## Ta2CrB2 (P4/mbm), geometry optimized at the r²SCAN level
DFT-PBEsol results
product ρλ of resistivity and mean free path (constant mean free path, along a): 33.4 ×10⁻¹⁶ Ω m²
product ρλ of resistivity and mean free path (constant mean free path, along c): 18.8 ×10⁻¹⁶ Ω m²
product ρλ of resistivity and mean free path (constant mean free path, from the conductivity's mean over directions): 26.5 ×10⁻¹⁶ Ω m²

## hcp Pb (P63/mmc), geometry optimized at the r²SCAN level
DFT (r2SCAN) results
product ρλ of resistivity and mean free path (constant mean free path, along a): 9.02 ×10⁻¹⁶ Ω m²
product ρλ of resistivity and mean free path (constant mean free path, along c): 7.81 ×10⁻¹⁶ Ω m²
product ρλ of resistivity and mean free path (constant mean free path, from the conductivity's mean over directions): 8.58 ×10⁻¹⁶ Ω m²

## Hf2Au (I4/mmm), r2SCAN structure
DFT (r2SCAN) results
product ρλ of resistivity and mean free path (constant mean free path, along a): 19.3 ×10⁻¹⁶ Ω m²
product ρλ of resistivity and mean free path (constant mean free path, along c): 31.4 ×10⁻¹⁶ Ω m²
product ρλ of resistivity and mean free path (constant mean free path, from the conductivity's mean over directions): 22.1 ×10⁻¹⁶ Ω m²

## Au3Cd5 (I4/mcm), geometry optimized at the r²SCAN level
LAK results
product ρλ of resistivity and mean free path (constant mean free path, along a): 23.5 ×10⁻¹⁶ Ω m²
product ρλ of resistivity and mean free path (constant mean free path, along c): 21.1 ×10⁻¹⁶ Ω m²
product ρλ of resistivity and mean free path (constant mean free path, from the conductivity's mean over directions): 22.7 ×10⁻¹⁶ Ω m²

## LaPtGe (I41md), geometry optimized at the r²SCAN level
DFT-PBEsol results
product ρλ of resistivity and mean free path (constant mean free path, along a): 20.3 ×10⁻¹⁶ Ω m²
product ρλ of resistivity and mean free path (constant mean free path, along c): 27.5 ×10⁻¹⁶ Ω m²
product ρλ of resistivity and mean free path (constant mean free path, from the conductivity's mean over directions): 22.3 ×10⁻¹⁶ Ω m²

## ScAg2 (I4/mmm), geometry optimized at the r²SCAN level
DFT (r2SCAN) results
product ρλ of resistivity and mean free path (constant mean free path, along a): 16.0 ×10⁻¹⁶ Ω m²
product ρλ of resistivity and mean free path (constant mean free path, along c): 17.3 ×10⁻¹⁶ Ω m²
product ρλ of resistivity and mean free path (constant mean free path, from the conductivity's mean over directions): 16.4 ×10⁻¹⁶ Ω m²

## LuIr3B2 (P6/mmm)
TASK results
remark: not checked against measurements; the lattice has imaginary phonons at 295 K in one or more functionals
product ρλ of resistivity and mean free path (constant mean free path, along a): 25.2 ×10⁻¹⁶ Ω m²
product ρλ of resistivity and mean free path (constant mean free path, along c): 8.42 ×10⁻¹⁶ Ω m²
product ρλ of resistivity and mean free path (constant mean free path, averaged over directions): 15.1 ×10⁻¹⁶ Ω m²

## LaAuAl3 (I4mm), geometry optimized at the r²SCAN level
DFT (r2SCAN) results
product ρλ of resistivity and mean free path (constant mean free path, along a): 22.1 ×10⁻¹⁶ Ω m²
product ρλ of resistivity and mean free path (constant mean free path, along c): 23.5 ×10⁻¹⁶ Ω m²
product ρλ of resistivity and mean free path (constant mean free path, from the conductivity's mean over directions): 22.5 ×10⁻¹⁶ Ω m²

## Nb5Ga3 (I4/mcm), geometry optimized at the r²SCAN level
DFT (r2SCAN) results
product ρλ of resistivity and mean free path (constant mean free path, along a): 31.6 ×10⁻¹⁶ Ω m²
product ρλ of resistivity and mean free path (constant mean free path, along c): 13.6 ×10⁻¹⁶ Ω m²
product ρλ of resistivity and mean free path (constant mean free path, from the conductivity's mean over directions): 22.0 ×10⁻¹⁶ Ω m²

## La2B3Cl (P-6m2), r2SCAN structure
DFT-PBEsol results
product ρλ of resistivity and mean free path (constant mean free path, along a): 45.8 ×10⁻¹⁶ Ω m²
product ρλ of resistivity and mean free path (constant mean free path, along c): 32.4 ×10⁻¹⁶ Ω m²
product ρλ of resistivity and mean free path (constant mean free path, from the conductivity's mean over directions): 40.3 ×10⁻¹⁶ Ω m²

## Pt2Si (I4/mmm), r2SCAN structure
hybrid DFT (HSE06) results
product ρλ of resistivity and mean free path (constant mean free path, along a): 18.0 ×10⁻¹⁶ Ω m²
product ρλ of resistivity and mean free path (constant mean free path, along c): 6.18 ×10⁻¹⁶ Ω m²
product ρλ of resistivity and mean free path (constant mean free path, from the conductivity's mean over directions): 11.0 ×10⁻¹⁶ Ω m²

## W3Ni2N (P4132), r2SCAN structure
DFT (r2SCAN) results
product ρλ of resistivity and mean free path (constant mean free path): 37.9 ×10⁻¹⁶ Ω m²

## Li2AuBi (F-43m), geometry optimized at the r²SCAN level
hybrid DFT (HSE06) results
remark: the lattice has imaginary phonons at 295 K in one or more functionals
product ρλ of resistivity and mean free path (constant mean free path): 44.2 ×10⁻¹⁶ Ω m²

## AgMo6Se8 Chevrel phase, geometry optimized at the r²SCAN level
LAK results
product ρλ of resistivity and mean free path (constant mean free path, along a): 41.9 ×10⁻¹⁶ Ω m²
product ρλ of resistivity and mean free path (constant mean free path, along c): 36.5 ×10⁻¹⁶ Ω m²
product ρλ of resistivity and mean free path (constant mean free path, from the conductivity's mean over directions): 40.0 ×10⁻¹⁶ Ω m²

## Y5Ge3C (P63/mcm), geometry optimized at the r²SCAN level
DFT-PBEsol results
product ρλ of resistivity and mean free path (constant mean free path, along a): 58.1 ×10⁻¹⁶ Ω m²
product ρλ of resistivity and mean free path (constant mean free path, along c): 13.1 ×10⁻¹⁶ Ω m²
product ρλ of resistivity and mean free path (constant mean free path, from the conductivity's mean over directions): 27.0 ×10⁻¹⁶ Ω m²

## Mg2Au (Pnma), r2SCAN structure, axes b < a < c
r2SCAN + SOC results
product ρλ of resistivity and mean free path (constant mean free path, along a): 12.8 ×10⁻¹⁶ Ω m²
product ρλ of resistivity and mean free path (constant mean free path, along b): 10.7 ×10⁻¹⁶ Ω m²
product ρλ of resistivity and mean free path (constant mean free path, along c): 11.1 ×10⁻¹⁶ Ω m²
product ρλ of resistivity and mean free path (constant mean free path, from the conductivity's mean over directions): 11.5 ×10⁻¹⁶ Ω m²